- Ge2Si (Fm-3m): r²SCAN wavenumber of the lowest-lying optical phonon at the Brillouin zone centre (negative if imaginary) 136.3 cm⁻¹
- GaIn2As3 (I-4m2): PET-OMat-S (machine-learned potential) wavenumber of the lowest-lying optical phonon at the Brillouin zone centre (negative if imaginary) 50.40 cm⁻¹
- AlLiBr4 (P-4m2): PET-OMat-S+D3(BJ) (machine-learned potential) wavenumber of the lowest-lying optical phonon at the Brillouin zone centre (negative if imaginary) 21.46 cm⁻¹
- Al2Ti (Fm-3m): EAM (force field) wavenumber of the lowest-lying optical phonon at the Brillouin zone centre (negative if imaginary) 191.2 cm⁻¹
- Mg3Cd2Se2Te3 (Cm): SevenNet-l3i5 (machine-learned potential) wavenumber of the lowest-lying optical phonon at the Brillouin zone centre (negative if imaginary) 33.22 cm⁻¹
- GeSi3 (P3m1), (0001)-plane biaxial strain: -1.5%: r²SCAN wavenumber of the lowest-lying optical phonon at the Brillouin zone centre (negative if imaginary) 95.16 cm⁻¹
- Ga4N3P (Amm2): GFN1-xTB (tight binding) wavenumber of the lowest-lying optical phonon at the Brillouin zone centre (negative if imaginary) 61.55 cm⁻¹
- In2O (Pn-3m): PET-MAD-S 1.6 (machine-learned potential) wavenumber of the lowest-lying optical phonon at the Brillouin zone centre (negative if imaginary) -81.17 cm⁻¹
- Zn3MgO4 (P-4m2), under uniaxial strain of +1.5% in the [110] direction: GGA-PBEsol wavenumber of the lowest-lying optical phonon at the Brillouin zone centre (negative if imaginary) 102.0 cm⁻¹
- Al5P3As2 (R3m): GFN1-xTB (tight binding) wavenumber of the lowest-lying optical phonon at the Brillouin zone centre (negative if imaginary) 45.96 cm⁻¹
- YLaO3 (P3m1): GGA-PBEsol wavenumber of the lowest-lying optical phonon at the Brillouin zone centre (negative if imaginary) 119.6 cm⁻¹, relative permittivity εr (electronic contribution, averaged over directions) 4.712, long-wavelength refractive index n∞ averaged over polarisation directions 2.171, optical birefringence (extraordinary minus ordinary) -0.039
- VSi (Cmmm): MACE-MPA-0 (machine-learned potential) wavenumber of the lowest-lying optical phonon at the Brillouin zone centre (negative if imaginary) 19.89 cm⁻¹
- gamma AlTi, (100)-plane biaxial strain: +2.4%, cell clamped out of plane: MEAM (force field) wavenumber of the lowest-lying optical phonon at the Brillouin zone centre (negative if imaginary) 207.8 cm⁻¹
- L12 Ni3Fe (Pm-3m), at 7.5 GPa: EAM (force field) wavenumber of the lowest-lying optical phonon at the Brillouin zone centre (negative if imaginary) 310.3 cm⁻¹
- AlAuAsBr (R3m): GGA-PBE wavenumber of the lowest-lying optical phonon at the Brillouin zone centre (negative if imaginary) -37.50 cm⁻¹
- AlGa3N4 (P3m1): SevenNet-0+D3(BJ) (machine-learned potential) wavenumber of the lowest-lying optical phonon at the Brillouin zone centre (negative if imaginary) 102.6 cm⁻¹